DFT results

monoclinic HfO2 (P21/c), Al on Hf's site next to a vacancy of O, charge 0, spin 1/2, on the O site with 3 Hf at a mean 2.08 Å, about C1 symmetry, nucleus: O with 3 Hf at 2.05 to 2.13 Å, 4.51 Å from the atom with the most spin by HSE06 → isotropic ¹⁷O hyperfine coupling a -12.4 MHz, axial ¹⁷O hyperfine coupling b (A∥ = a + 2b) -4.12 MHz, quadrupole coupling eQVzz/h of ¹⁷O 1.94 MHz, field-gradient asymmetry η 0.20, net spin on the atom (in its Voronoi cell) 0.055 electrons, net s spin on the atom (in its PAW sphere) 0.001 electrons
cubic In2O3, germanium at the indium position paired with interstitial fluorine (Ge_In–F_i), charge +1, spin 1/2, on the In site with 6 O at a mean 2.18 Å, about C1 symmetry, nucleus: O with 1 Ge at 1.89 Å and 2 In at 2.29 to 2.37 Å, with the most spin by r2SCAN on HSE06 geometries (remark: a lower, rearranged state exists; in a test radical the isotropic part was over 25% off the all-electron value) → isotropic ¹⁷O hyperfine coupling a -95.1 MHz, axial ¹⁷O hyperfine coupling b (A∥ = a + 2b) -115 MHz
alpha-quartz SiO2 (P3221, no. 154), interstitial copper (Cu_i), charge 0, spin 1/2, about C2 symmetry, nucleus: O with 2 Si at 1.63 to 1.64 Å and 1 Cu at 2.15 Å, 2.15 Å from the atom with the most spin, mean of 2 alike by r2SCAN on HSE06 geometries (remark: this charge is never the stable one; in a test radical the isotropic part was over 25% off the all-electron value) → isotropic ¹⁷O hyperfine coupling a -25.9 MHz, axial ¹⁷O hyperfine coupling b (A∥ = a + 2b) -1.99 MHz
monoclinic ZrO2 (P21/c, no. 14), aluminum at the zirconium position (AlZr), charge +1, spin 1, about C1 symmetry, nucleus: O with 3 Zr at 2.03 to 2.21 Å, 2.73 Å from the atom with the most spin by DD-PBE0 on HSE06 geometries (remark: a lower, rearranged state exists) → isotropic ¹⁷O hyperfine coupling a -5.02 MHz, axial ¹⁷O hyperfine coupling b (A∥ = a + 2b) -4.46 MHz, quadrupole coupling eQVzz/h of ¹⁷O -1.25 MHz, net spin on the atom (in its Voronoi cell) 0.053 electrons
InGaZnO4 (P2/m, no. 10), fluorine at the oxygen position paired with nitrogen at the oxygen position (FO–NO), Ga and Zn ordered in rows, charge +1, spin 1/2, on the O site with 2 Ga and 2 Zn at a mean 2.03 Å and the O site with 3 In and 1 Zn at a mean 2.12 Å, about Cs symmetry, nucleus: O with 1 Ga at 1.96 Å and 3 In at 2.19 to 2.24 Å, 2.81 Å from the atom with the most spin, mean of 2 alike by HSE06 → isotropic ¹⁷O hyperfine coupling a -7.73 MHz, axial ¹⁷O hyperfine coupling b (A∥ = a + 2b) -4.58 MHz, quadrupole coupling eQVzz/h of ¹⁷O -1.40 MHz, field-gradient asymmetry η 0.25, net spin on the atom (in its Voronoi cell) 0.024 electrons, net s spin on the atom (in its PAW sphere) 0.001 electrons
hafnon (HfSiO4), silicon antisite on the hafnium site (SiHf), charge -1, spin 1/2, about C1 symmetry, nucleus: O with 1 Si at 1.59 Å and 1 Hf at 2.08 Å, 2.7 Å from the atom with the most spin by HSE06 → isotropic ¹⁷O hyperfine coupling a -55.6 MHz, axial ¹⁷O hyperfine coupling b (A∥ = a + 2b) -5.02 MHz, quadrupole coupling eQVzz/h of ¹⁷O -2.66 MHz, field-gradient asymmetry η 0.31, net spin on the atom (in its Voronoi cell) 0.049 electrons, net s spin on the atom (in its PAW sphere) 0.006 electrons
alpha-Al2O3 (R-3c, no. 167), carbon at the aluminum position paired with interstitial oxygen (C_Al–O_i), charge 0, spin 1/2, about C1 symmetry, nucleus: O with 1 C at 1.32 Å and 2 Al at 1.93 to 1.98 Å, 3.45 Å from the atom with the most spin by DD-PBE0 on HSE06 geometries (remark: this charge is never the stable one) → isotropic ¹⁷O hyperfine coupling a -6.29 MHz, axial ¹⁷O hyperfine coupling b (A∥ = a + 2b) -5.84 MHz, net spin on the atom (in its Voronoi cell) 0.028 electrons
beta-Ga2O3 (C2/m, no. 12), magnesium at the gallium position paired with a missing oxygen atom (MgGa–VO), charge 0, spin 1/2, on the O site with 3 Ga at a mean 1.91 Å and the Ga site with 6 O at a mean 2.00 Å, about C1 symmetry, nucleus: O with 3 Ga at 1.84 to 1.95 Å, 1.85 Å from the atom with the most spin by HSE06 (remark: this charge is never the stable one) → isotropic ¹⁷O hyperfine coupling a -50.9 MHz, axial ¹⁷O hyperfine coupling b (A∥ = a + 2b) -10.5 MHz, quadrupole coupling eQVzz/h of ¹⁷O 6.70 MHz, field-gradient asymmetry η 0.13, net spin on the atom (in its Voronoi cell) 0.064 electrons, net s spin on the atom (in its PAW sphere) 0.006 electrons
HfZrO4 (Pc, no. 7), aluminum at the hafnium position (AlHf), polar orthorhombic phase, Hf and Zr in alternate (001) planes, charge 0, spin 1/2, about C1 symmetry, nucleus: O with 1 Al at 1.97 Å, 1 Hf at 2.04 Å and 1 Zr at 2.17 Å, 2.46 Å from the atom with the most spin by HSE06 (remark: a lower, rearranged state exists) → isotropic ¹⁷O hyperfine coupling a -21.1 MHz, axial ¹⁷O hyperfine coupling b (A∥ = a + 2b) -17.8 MHz, quadrupole coupling eQVzz/h of ¹⁷O -1.40 MHz, field-gradient asymmetry η 0.46, net spin on the atom (in its Voronoi cell) 0.103 electrons, net s spin on the atom (in its PAW sphere) 0.003 electrons
rutile (TiO2), missing titanium atom (VTi), charge -1, spin 1/2, about C1 symmetry, nucleus: O with 1 O at 1.30 Å and 1 Ti at 2.24 Å, part of the defect and with the most spin by DD-PBE0 on HSE06 geometries (remark: this charge is never the stable one; the state is in doubt) → isotropic ¹⁷O hyperfine coupling a -37.5 MHz, axial ¹⁷O hyperfine coupling b (A∥ = a + 2b) -92.1 MHz, quadrupole coupling eQVzz/h of ¹⁷O 15.3 MHz, net spin on the atom (in its Voronoi cell) 0.535 electrons
wurtzite ZnO, tin at the zinc position paired with a missing zinc atom (SnZn–VZn), charge +2, spin 1, about Cs symmetry, nucleus: O with 3 Zn at 2.00 to 2.02 Å, with the most spin, mean of 2 alike by HSE06 → isotropic ¹⁷O hyperfine coupling a -26.8 MHz, axial ¹⁷O hyperfine coupling b (A∥ = a + 2b) -63.8 MHz, quadrupole coupling eQVzz/h of ¹⁷O -13.6 MHz, field-gradient asymmetry η 0.02, net spin on the atom (in its Voronoi cell) 0.876 electrons, net s spin on the atom (in its PAW sphere) 0.013 electrons